{"compound": "tetragonal Cs₂HgSnPo₄", "space_group": "I-42m", "method": "r2SCAN+rVV10", "crystallographic density Dx [g/cm3]": 7.20, "E_compound − E_competing phases [meV per atom]": -6, "cohesive energy of the solid [eV per atom]": 2.52}
{"compound": "orthorhombic RbMnCrSe₂ (rubidium manganese chromium selenide)", "space_group": "Cccm", "method": "DFT-r2SCAN", "crystallographic density Dx [g/cm3]": 4.66, "E_compound − E_competing phases [meV per atom]": 32, "cohesive energy of the solid [eV per atom]": 3.49}
{"compound": "B1 lithium hydride", "method": "DFT-r2SCAN", "crystallographic density Dx [g/cm3]": 0.82, "E_compound − E_competing phases [meV per atom]": -126, "cohesive energy of the solid [eV per atom]": 2.42, "experiment": "density = 0.77 g/cm³ (293 K, approximate), cohesive energy = 467.56 kJ/mol (standard enthalpy of atomisation at 298 K)"}
{"compound": "monoclinic CrB₂O₄F₂", "space_group": "Cm", "method": "r2SCAN+rVV10", "crystallographic density Dx [g/cm3]": 3.85, "E_compound − E_competing phases [meV per atom]": 160, "cohesive energy of the solid [eV per atom]": 5.74}
{"compound": "cubic In₂ZrBr₆ (indium zirconium bromide)", "space_group": "Fm-3m", "method": "r2SCAN+rVV10", "crystallographic density Dx [g/cm3]": 4.68, "E_compound − E_competing phases [meV per atom]": 20, "cohesive energy of the solid [eV per atom]": 3.46}
{"compound": "rhombohedral Rb₂Pb₂Se₃ (rubidium lead selenide)", "space_group": "R3", "method": "r2SCAN+rVV10", "crystallographic density Dx [g/cm3]": 5.72, "E_compound − E_competing phases [meV per atom]": 6, "cohesive energy of the solid [eV per atom]": 3.23}
{"compound": "rhombohedral MnPdF₆ (manganese palladium fluoride)", "space_group": "R-3", "method": "DFT-PBE", "crystallographic density Dx [g/cm3]": 4.26, "E_compound − E_competing phases [meV per atom]": -37, "cohesive energy of the solid [eV per atom]": 3.71}
{"compound": "Ba2NiWO6", "space_group": "Fm-3m", "method": "r2SCAN+U", "crystallographic density Dx [g/cm3]": 7.70, "E_compound − E_competing phases [meV per atom]": -31}
{"compound": "orthorhombic Cs₂Te₂ (cesium telluride)", "space_group": "Pbam", "method": "r2SCAN+rVV10", "crystallographic density Dx [g/cm3]": 4.94, "E_compound − E_competing phases [meV per atom]": -43, "cohesive energy of the solid [eV per atom]": 2.74}
{"compound": "triclinic As₆O₅Cl₈", "space_group": "P1", "method": "DFT-r2SCAN", "crystallographic density Dx [g/cm3]": 2.80, "E_compound − E_competing phases [meV per atom]": 30, "cohesive energy of the solid [eV per atom]": 3.21}
{"compound": "monoclinic Si₄O₇(OH)₂", "space_group": "P2₁", "method": "r2SCAN+rVV10", "crystallographic density Dx [g/cm3]": 2.28, "E_compound − E_competing phases [meV per atom]": 32, "cohesive energy of the solid [eV per atom]": 5.93}
{"compound": "trigonal Rb₂TiI₆ (rubidium titanium iodide)", "space_group": "P-3m1", "method": "r2SCAN+rVV10", "crystallographic density Dx [g/cm3]": 4.57, "E_compound − E_competing phases [meV per atom]": 23, "cohesive energy of the solid [eV per atom]": 2.94}
{"compound": "cubic LiFeCr₄S₈ (lithium iron chromium sulfide)", "space_group": "F-43m", "method": "DFT-r2SCAN", "crystallographic density Dx [g/cm3]": 3.51, "E_compound − E_competing phases [meV per atom]": -19, "cohesive energy of the solid [eV per atom]": 4.18}
{"compound": "tetragonal SrBeO₂ (strontium beryllium oxide)", "space_group": "I-42d", "method": "DFT-r2SCAN", "crystallographic density Dx [g/cm3]": 4.75, "E_compound − E_competing phases [meV per atom]": 179, "cohesive energy of the solid [eV per atom]": 5.62}
{"compound": "tetragonal ScCuSi₂ (scandium copper silicide)", "space_group": "P4/nmm", "method": "DFT-r2SCAN", "crystallographic density Dx [g/cm3]": 4.41, "E_compound − E_competing phases [meV per atom]": 159, "cohesive energy of the solid [eV per atom]": 4.71, "DOS at EF [per eV per atom]": 0.42}
{"compound": "tetragonal ZrSiTe (zirconium silicon telluride)", "space_group": "P4/nmm", "method": "DFT-r2SCAN", "crystallographic density Dx [g/cm3]": 5.87, "cohesive energy of the solid [eV per atom]": 5.11, "DOS at EF [per eV per atom]": 0.23, "experiment": "density = 6.309 g/cm³ (tetragonal, X-ray density from lattice parameters)"}